Computed values

- exchange reaction SiBr4(g) + AlH3(g) → SiHBr3(g) + AlH2Br(g): PBE0-D3(BJ)//ωB97X-D3(BJ) (remark: not checked against measurements) reaction enthalpy at 298 K -81.5 kJ/mol